First-principles data

crystal	symmetry	system	theory	remark	result
reaction Ni(CH2CHCH2)(Cp)* → Ni(cyclo[CCHCHCHCH])(CH2CHCH2)* + H* on Ni-terminated δ-Ni2Si(100) (axes b < a < c) precovered with 7.6 H per nm²	-	in-plane cell area 1.05 nm²	harmonic transition-state theory on RPBE//rev-vdW-DF2	the layer rearranges into a higher form than its reference, and a lower one may exist; DFT didn't follow the whole path; may be too fast, as any rise to the separated fragments isn't counted	log10 γ (reaction probability per gas-phase collision with the surface, no blocking by the layer, 300 °C) -18.6
Rh_Pt–V_Se complex in free-standing monolayer 1T-PtSe2	-	-	hybrid DFT (HSE06)	may be a broken-symmetry spin state; such sites, shapes and spins missed their lab check	net spin magnetic moment (q = -1) 0.0 μB
VSi2	P6_222, hexagonal	O atoms dispersed at random in the lattice interstices, defect-to-lattice-site ratio 12.2:100, initial spin moments aligned parallel, no thermal displacements, directional average, majority and minority spin channels as parallel resistors	PBEsol + Kubo-Greenwood	not checked against measurements; spin mixing could raise it; the true value may be far higher, owing to localization; the host has few or slow carriers, so it may be off severalfold; the interstitials may not be on their most stable site; another site could change it twofold or more	electrical resistivity in the T → 0 limit 308 μΩ-cm; specific residual resistivity of the defects ρ0/c 25 μΩ cm per % of sites
freestanding HfO2 membrane with (010) faces and 6 cation layers, derived from the polar oIII polymorph (Pca2_1)	-	polar axis c, 2×1 cell, bare, doped with 2 Gd for Hf and 1 O vacancy per 53 Å² cell, dopants in the second cation layer at the face with the higher vacuum level before doping	r2SCAN on r2SCAN+rVV10 geometries	not checked against measurements	ΔE_sol (host + bixbyite Gd2O3 → doped host + monoclinic HfO2) -0.357 eV per Gd; vacuum-level shift on doping at the face where the level was initially higher minus that at the face where it was initially lower -0.47 eV
*Al(CH2CHCH2)(C2H5)2 → *Al(C2H5)2 + *CH2CHCH2 on the Al-terminated (100) facet of NiAl	-	-	RPBE//rev-vdW-DF2	-	forward activation barrier from the adsorbed reactant 0.02 eV; transition-state energy referenced to the vapour-phase reactant -1.20 eV
initially bare tetragonal SrTiO3(001), TiO2-ended, after replacing 7.4 O per nm² by S	-	surface area of 1.21 nm² per cell	HSE06//r2SCAN+rVV10	a rebuilt layer, which a real surface needn't reach	vacuum level shift relative to the unmodified surface, referenced to the electrostatic potential deep in the slab 1.30 eV
CuAu-I ordered In0.5Ga0.5As	-	palladium at the gallium position, spin state with total moment 0 μB for defect charge +1 and 1 μB for defect charge 0	r2SCAN + one-dimensional multiphonon theory with HSE06 coupling	from an extrapolated curve; other routes probably dominate; such values missed their lab check badly, and real capture can be far faster	direct NMP electron capture cross section, 300 K, charge state +1 2e-21 cm²
GaSb	F-43m, cubic	recoil event initiated on the antimony sublattice, single 11.9 eV recoil event, 4 Ga nearest neighbours, 144-atom supercell at 0 K, initial velocity ~3° from [111] and 68° from the vector to one of those neighbours, aimed to miss the Ga atom 4.5 Å ahead by 2.3 Å	RPBE on r2SCAN geometries	not checked against measurements	trajectory's peak potential energy above that of the defect-free crystal 8.58 eV